Formula, Symmetry, Case, Method, Result, experiment
Ge6 S1 Te5, P1, +0.5% biaxial strain in the (001) plane, HSE06@PBE, theoretical bandgap energy 0.77 eV, -
Ruddlesden-Popper Sr2ZrO4, I4/mmm, -1.5% biaxial strain in the (001) plane, HSE06@PBE, theoretical minimum direct band gap 5.450 eV, -
As1 Ga1 In2 Sb2, Imm2, -, GGA-PBEsol, lowest q = 0 optical phonon frequency ν_opt (minus sign if imaginary) 40.06 1/cm, -
Co1 Fe2 Ni8 Pt1, Amm2, -1.2% uniaxial strain along [001], EAM (force field), E_strain 1.070 meV atom⁻¹; uniaxial normal stress (compression negative) -2.627 GPa, -
Fe2 H2 Hf1 Ti1, Amm2, -, GGA-PBE, crystal density 9.059 g/cc; average distance from each atom to its closest neighbor 1.870 Å; lattice constant a 4.193 Å; b lattice parameter 2.987 Å; unit-cell parameter c 9.952 Å; average of the 2 shortest interatomic distances from the Hf site 2.118 Å, -
Mg1 O8 Zn7, Amm2, -, r²SCAN, effective mass of electrons 0.21 m0, -
Mg1 O6 Sn5, P4mm, +2.25% biaxial strain in the (001) plane, PET-OMAD-S+D3(BJ) (machine-learned potential), volume 16.2 Å^3/atom, -
Ba2 Hf1 O6 Zr1, Fm-3m, +3% uniaxial strain along [110], GGA-PBE, volume 15.3 Å^3/atom, -
C1 Hf1 Si1 Sn1, P3m1, -, SevenNet-l3i5 (machine-learned potential), lowest q = 0 optical phonon frequency ν_opt (minus sign if imaginary) 62.11 1/cm, -
NiAs-type manganese selenide, -, "+2% biaxial strain in the (0001) plane, other dimensions held", GGA-PBE, theoretical bandgap energy 0.25 eV, "unstrained MnSe (NaCl type, Fm-3m): band gap 2.5 eV"
IrCuAl6, P-6m2, at 2.5 GPa, LDA, density of states N(E) averaged over approximately EF ± 0.2 eV 0.318 states/eV per atom, -
Bi1 I2 S2 Sb1, Pmn21, +1.5% uniaxial strain along [100], SevenNet-0+D3(BJ) (machine-learned potential), lowest q = 0 optical phonon frequency ν_opt (minus sign if imaginary) 25.71 1/cm, -